We ran BLYP on Hf4MnFe3 (P4/mmm) and found that its net magnetic moment is 0.00 μB/atom. We ran HSE06+D3(BJ) on NbS2 (P63/mmc) and found that its density of states within about 0.4 eV of the Fermi level is 0.465 states/eV per atom. We ran r²SCAN on Ru2BC (No. 187) ((2,2) superlattice) and found that its density of states within about 0.4 eV of the Fermi level is 0.333 states/eV per atom. We ran r²SCAN on Pd3Ni3V2 (No. 47) ((1,1) superlattice) and found that its density of states within about 0.4 eV of the Fermi level is 0.858 states/eV per atom, its spin polarisation near the Fermi level is 26.46 % and its largest spin moment on one atom is 1.322 μB. We ran r²SCAN on BiGa2As (No. 115) and found that its volume is 27.2 Å³/atom. When V5Nb5Ta2 (No. 13) ((2,2) superlattice) is calculated with r²SCAN, the volume is 16.1 Å³/atom. We ran MS0 on Pd2Li (No. 227) and found that its volume is 16.0 Å³/atom. We ran AM05 on TiRh4Zn2Al (P4/mmm) and found that its calculated band gap is 0.00 eV.